* a single H adatom on Al(111): r2SCAN+rVV10 shortest adatom–Al bond length at the global-minimum site 1.91 angstrom, height above the topmost atom of the clean surface at the most stable adsorption site 0.89 angstrom, unsigned Hirshfeld spin moment of the adatom in its ground-state adsorption site 0.00 Bohr magnetons